DFT results

[DFT-PBEsol] SiO2 (amorphous, surface OH: 4.1 nm⁻²), band of the O-H stretch of hydrogen-bonded OH bonded to Si (one mode per cell) at the reacting site before the step O-H* + O-Hf(NEtMe)3* → (O)2Hf(NEtMe)2* + HNEtMe (earlier: Hf(NEtMe)4 binds at O-H and loses NEtMe as HNEtMe), lateral cell size 1.5 nm² (remark: such values missed their lab check in r2SCAN+rVV10; one small patch, and a learned potential made the glass): wave number (harmonic) = 2784 1/cm
[rev-vdW-DF2] H-terminated Si(100)-(2×1) (one H per dimer atom), band of the twist of CH2 bonded to C and Si (mixed with the rock of CH3 bonded to C; the higher in wavenumber of 2 such; one mode per cell) at the reacting site after the step Si-H* + Si(nPr)(OMe)3 → Si-Si(nPr)(OMe)2* + MeOH, lateral cell size 1.2 nm² (remark: the product may have lower forms): wave number (harmonic) = 1189 1/cm